DFT results

amorphous LaO (atomic ratio La:O = 40:60), Yb_La center, averaged over sites / hybrid DFT (HSE06) (remark: this method missed its lab check; a learned potential made the glass) / vertical level above valence band (charge +1 to 0) 2.18 eV / vertical level below conduction band (charge +1 to 0) 2.59 eV / vertical level above valence band (charge -1 to 0) 2.71 eV / vertical level below conduction band (charge -1 to 0) 2.05 eV